Hf2ZrS2Se4, 2D slab, +2.25% uniaxial strain in its plane, at right angles to a shortest lattice vector, other dimensions held; HSE06@PBE; electron affinity: 4.55 eV
GeSb2SeTe3, sheet, +1% biaxial strain in its plane; HSE06@PBE (remark: doubtful); electron affinity: 4.40 eV
Cr2I2ClBr3, 2D slab, +0.5% biaxial strain in its plane; HSE06 (remark: doubtful); electron affinity: 4.65 eV
MoTeSe, sheet; PBEsol; electron affinity: 3.70 eV
BiSbSeTe2, 2D slab; PBEsol (remark: doubtful); electron affinity: 4.53 eV
SnGeSeTe, 2D slab, -1.6% uniaxial strain along a shortest lattice vector; HSE06@PBE (remark: doubtful); electron affinity: 3.22 eV
MoW3S2Se6, sheet, -3% biaxial strain in its plane; PBE (remark: doubtful); electron affinity: 3.48 eV
Sn3GeSSe2Te, sheet; PBE (remark: doubtful); electron affinity: 3.46 eV